{"compound": "M'-type yttrium tantalate", "system": "Ca dopant on a Ta site (Ca_Ta), 1/4 substitution", "method": "SevenNet-l3i5 (machine-learned potential)", "substitutional energy [eV]": 7.69}
{"compound": "ZrReS4", "system": "Nb dopant on a Re site (Nb_Re) in a sheet, 1/6 substitution", "method": "r2SCAN meta-GGA", "E_vac − E_VBM [eV]": 5.79}
{"compound": "B8 barium oxide", "system": "As dopant on an O site (As_O), 1/24 substitution", "method": "WC", "total spin magnetic moment of the cell [μB]": 1, "maximum site-projected spin moment [μB]": 0.582}
{"compound": "MgPb3TeS2Se", "space_group": "P1", "method": "MACE-MPA-0 (machine-learned potential)", "average volume per atom [Å³/atom]": 28.6}
{"compound": "dititanium carbide (Ti2C)", "space_group": "P-3m1", "system": "(10-10)-oriented surface, 10.5 Å thin film", "method": "rev-vdW-DF2", "electron work function [eV]": 3.07}
{"compound": "CaBi2HfO6", "space_group": "R3", "method": "DFT-LDA", "calculated largest energy gap near the Fermi level [eV]": 3.114, "calculated electronic gap between occupied and empty levels [eV]": 3.114}
{"compound": "HfNb2MoC4", "space_group": "C2/m", "method": "r2SCAN meta-GGA", "DOS within ~0.2 eV of EF [states/eV per atom]": 0.410}
{"compound": "Zr5Ti3Cd4Au4", "space_group": "Pm", "method": "DFT (PBEsol)", "average volume per atom [Å³/atom]": 19.1}
{"compound": "(10-10)-oriented beta-diniobium carbide surface", "system": "15.6 Å thin film", "method": "r2SCAN meta-GGA", "avg. NN distance rNN [Å]": 2.149, "film thickness (nucleus to nucleus) [Å]": 13.96, "minimum nearest-neighbour distance [Å]": 2.026}
{"compound": "Ti3TaC2N2", "space_group": "R-3m", "system": "Zr substituting for Ta, 1 in 4", "method": "r²SCAN+SOC", "DOS within ~0.4 eV of EF [states/eV per atom]": 0.354}
{"compound": "(101)-oriented BeCu2I4 surface", "space_group": "I-42m", "system": "15.8 Å thin film", "method": "DFT (PBEsol)", "E_vac − E_VBM [eV]": 5.24}
{"compound": "TaCo4Al5", "space_group": "P4/mmm", "system": "(110) surface, 8.0 Å film", "method": "mBEEF", "remark": "doubtful: it includes the strain energy of another functional's geometry", "specific surface energy [J/m^2]": 2.44}